Simulation summary

| formula | space group | method | result |
|---|---|---|---|
| CeIr2Si2 | P4/nmm | r2SCAN meta-GGA | ρλ product along the least favorable axis 150 ×10⁻¹⁶ Ω m² |
| Au₅Co | #123 | r2SCAN meta-GGA | distance between the nearest cobalt and gold atoms 2.70 Å; dNN(Au–Au) 2.87 Å |
| barium chromate(V) | #9 | r²SCAN+U | average atomic basin volume of barium from Bader analysis 22.9 Å^3; average atomic basin volume of chromium from Bader analysis 7.5 Å^3; average atomic basin volume of oxygen from Bader analysis 15.0 Å^3 |
| AlFeW | #107 | r2SCAN meta-GGA | ρλ product along the least favorable axis 24.1 ×10⁻¹⁶ Ω m² |
| magnesium sulfite | #62 | r2SCAN meta-GGA | effective electron mass in the c direction 1.0 mₑ; a-axis electron effective mass 1.2 mₑ; me*[010] 3.2 mₑ |
| PtNiV₆ | #200 | r2SCAN meta-GGA | shear modulus G 107 GPa; modulus of elasticity 273 GPa; Poisson ratio 0.28; density 8.82 g/cm³; bulk modulus B 205 GPa; universal elastic anisotropy index 0.32 |
| Zn₇Au₂Pd | #156 | r2SCAN meta-GGA | spectral width of the hyperbolic regime 0.00 eV; interband ε2 averaged over 800–2500 nm 53 |
| Zn₃Hf₃C | #227 | r2SCAN meta-GGA | interband part of Im ε(ω) at a photon energy of 3 eV 10; interband part of Im ε(ω) at a photon energy of 5 eV 11 |
| Pt₄Ca₂LiSi₃ | #115 | r2SCAN meta-GGA | Ca-3d N(EF) per eV per Ca atom 0.38; Pt-5d N(EF) per eV per Pt atom 0.39; Si-3p N(EF) per eV per Si atom 0.62 |
| CrCe₂N₃ | #71 | r2SCAN meta-GGA | total magnetic moment per atom 0.00 μB/atom |
| RuPdF₅ | #2 | r2SCAN meta-GGA | magnetization 0.36 T; electron spin polarisation at εF -100 % |
| Al₃AgAs₂Te₂ | #115 | r²SCAN+rVV10 | electron effective mass in the ab plane 0.28 mₑ; effective electron mass in the c direction 11 mₑ |
| Ca₂IBr₃ | #166 | r²SCAN+rVV10 | me* (DOS) 0.70 mₑ; effective density of states in the conduction band at room temperature 1.5e+19 cm⁻³; spacing of the two lowest CBs 0.17 eV; effective hole mass 1.2 mₑ; mh* (DOS) 1.4 mₑ; valence-band effective DOS at room temperature 4.1e+19 cm⁻³ |
| GaNi₉Cr₂ | #123 | r2SCAN meta-GGA | spectral width of the hyperbolic regime 0.00 eV; interband ε2 averaged over 800–2500 nm 58 |
| SnLaCsBr₆ | #149 | r²SCAN+rVV10 | VB1–VB2 splitting 1.19 eV |
| La₆GeAs₅ | #12 | r²SCAN+rVV10 | interband part of Im ε(ω) at a photon energy of 0.5 eV 13; interband part of Im ε(ω) at a photon energy of 0.75 eV 12; interband part of Im ε(ω) at a photon energy of 1 eV 11; interband part of Im ε(ω) at a photon energy of 1.25 eV 9.3; interband part of Im ε(ω) at a photon energy of 1.5 eV 8.5; interband part of Im ε(ω) at a photon energy of 2 eV 7.6 |
| AlCo₂Ge | #123 | r2SCAN meta-GGA | electric field gradient Vzz at Co -1.65 ×10²¹ V/m²; EFG asymmetry parameter η at the Co site 0.00; magnitude of the Co quadrupole coupling constant 16.8 MHz; highest ν_NQR(Co) 3.60 MHz; electric field gradient Vzz at Al 0.96 ×10²¹ V/m²; EFG asymmetry parameter η at the Al site 0.00 |
| TcClF₃ | #65 | r²SCAN+rVV10 | distance between the nearest technetium and fluorine atoms 1.89 Å; distance between the nearest technetium and chlorine atoms 2.30 Å |
| FeVP₂O₁₀H₂ | #2 | HSE06 hybrid DFT | computed smallest direct gap 2.83 eV |
| Rb₂LiLaB₂O₆ | #14 | r2SCAN meta-GGA | C11 96.1 GPa; C12 37.5 GPa; C13 42.4 GPa; C22 92.6 GPa; C23 30.5 GPa; C33 106 GPa |
| Mg₂Rb₃Cl₇ | #139 | r²SCAN+rVV10 | electric field gradient Vzz at Mg -0.26 ×10²¹ V/m²; EFG asymmetry parameter η at the Mg site 0.00; magnitude of the Mg quadrupole coupling constant 1.26 MHz; highest ν_NQR(Mg) 0.378 MHz |
| Sn₃MnTe₄ | #65 | HSE06 hybrid DFT | computed energy band gap 0.00 eV |
| Ag₃Li₄KCl₁₂ | #204 | r2SCAN meta-GGA | plasma frequency 0.29 eV; √⟨v_F²⟩ 0.25 ×10⁵ m/s; ρ0λ product 155 ×10⁻¹⁶ Ω m²; transport spin polarization 100 % |
| cobalt dioxide | #12 | r²SCAN+U | me*[010] 3.9 mₑ; electron effective mass along a direction 10° from [100] 21 mₑ |